DFT results

CaPd2Bi3 (space group Pmc21) / r2SCAN+rVV10 / average QTAIM atomic volume of Ca: 14.1 Å^3 / average QTAIM atomic volume of Pd: 23.1 Å^3 / average QTAIM atomic volume of Bi: 28.2 Å^3
AgRh4Sc5 (space group P4/mmm) / r2SCAN meta-GGA / average QTAIM atomic volume of Sc: 10.5 Å^3 / average QTAIM atomic volume of Rh: 23.6 Å^3 / average QTAIM atomic volume of Ag: 25.4 Å^3
C12H9NO4 (space group P-1) / r2SCAN+rVV10 / average QTAIM atomic volume of C: 9.3 Å^3 / average QTAIM atomic volume of H: 6.1 Å^3 / average QTAIM atomic volume of O: 17.2 Å^3 / average QTAIM atomic volume of N: 11.2 Å^3
Pd4Cu3Te (space group Fmmm) / r2SCAN meta-GGA / average QTAIM atomic volume of Pd: 15.9 Å^3 / average QTAIM atomic volume of Cu: 11.6 Å^3 / average QTAIM atomic volume of Te: 18.0 Å^3